Simulation summary

[PBEsol] HfNi2 in Fd-3m, on the lattice of HfZn2: density of states within about 0.2 eV of the Fermi energy = 0.658 states/eV per atom, largest single-site spin moment (m_max) = 0.000 μ_B